First-principles data

We ran r2SCAN on Hg7S4Se3 [R3m] and found that its energy of formation is -0.23 eV per atom.
When ordered ZnS0.8Te0.2 [I-4] is calculated with PBEsol, the energy of formation is -0.72 eV per atom.
We ran PET-OMat-S (machine-learned potential) on AlCoPtZr [F-43m] (remark: not the ground state) and found that its energy of formation is -0.74 eV per atom.
We ran PBEsol on AlBInP3 [Cm] and found that its energy of formation is -0.22 eV per atom.
We ran HSE06 on CoCuPd [Imm2] (remark: doubtful: it relaxed to a cell whose proportions differ from the given one's by over 8%) and found that its energy of formation is -0.21 eV per atom.
We ran WC on ordered Sr0.5Ca0.5CuAs [P-3m1] and found that its energy of formation is -0.85 eV per atom.
When AgAlGeS3Se [P1] is calculated with MACE-MPA-0 (machine-learned potential), the energy of formation is -0.54 eV per atom.
When ordered Cs1.5K0.5Se [P-4m2] is calculated with PBEsol, the energy of formation is -1.07 eV per atom.
When Mg2O3Ta [P-3m1] is calculated with r2SCAN, the energy of formation is -2.48 eV per atom.
When Ag4Au3CuSb4 [I-42m] is calculated with HSE06, the energy of formation is 0.00 eV per atom.
When HfO3Sn [R3m] is calculated with LDA (remark: doubtful: it includes the strain energy of another functional's geometry), the energy of formation is -2.90 eV per atom.
When Zr3C2 [P-3m1] is calculated with LDA, the energy of formation is -0.79 eV per atom.
We ran SevenNet-0 (machine-learned potential) on NiSiTa [C2/m] and found that its energy of formation is -0.64 eV per atom.
We ran r²SCAN+D3(BJ) on Br2ClIn [C2] and found that its energy of formation is -1.30 eV per atom.
We ran RPA@r²SCAN on VW [Pm-3m] and found that its energy of formation is -0.03 eV per atom.
When C4MoTi2Zr [Pmmm] is calculated with PET-OMat-S (machine-learned potential), the energy of formation is -0.66 eV per atom.